{"compound": "Al(CH3)3 adsorbed on Al/Ni-terminated NiAl(110) precovered with 2.1 PF3 per nm²", "system": "0.94 nm² cell", "method": "RPBE//rev-vdW-DF2", "remark": "the same calculation in rev-vdW-DF2 missed its lab check on clean surfaces", "adsorption energy (negative if bound) [eV]": 0.38, "change in adsorption energy from the clean surface (positive if weaker) [eV]": 0.33}
{"compound": "amorphous multicomponent oxide with In, Ga and Zn cations in a mole ratio of 2:1:3", "system": "O atom (neighbours Ga at 1.85 Å (which has 4 O), Zn at 2.06 Å (3 O), In at 2.12 Å (5 O), Zn at 2.16 Å (4 O); 2.47 Å from the defect) at an O vacancy (charge 0; the missing O was bonded to 1 Ga and 2 Zn; nearest metals Ga at 1.4 Å, Zn at 1.5 Å, Zn at 2.1 Å, Zn at 3.1 Å and In at 3.5 Å)", "method": "LAK on r2SCAN geometries", "remark": "such values missed their lab check; a learned potential made the glass", "quadrupole coupling C_Q of ¹⁷O [MHz]": 3.45, "field-gradient asymmetry η": 0.49}